Ti3Ir4In intermetallic (P4/mmm)
functional: r²SCAN
field gradient Vzz (Ir): 8.67 ×10²¹ V/m²
field gradient's asymmetry (Ir): 0.93
quadrupole coupling size (Ir): 171 MHz
highest NQR line (Ir): 97.1 MHz

CdSnAsP (R3m)
functional: r²SCAN+rVV10
rms displacement at 298 K (Cd, c): 0.138 Å
rms displacement at 298 K (Cd, perpendicular to c): 0.141 Å
rms displacement at 298 K (Sn, c): 0.119 Å
rms displacement at 298 K (Sn, perpendicular to c): 0.108 Å
rms displacement at 298 K (As, c): 0.108 Å
rms displacement at 298 K (As, perpendicular to c): 0.110 Å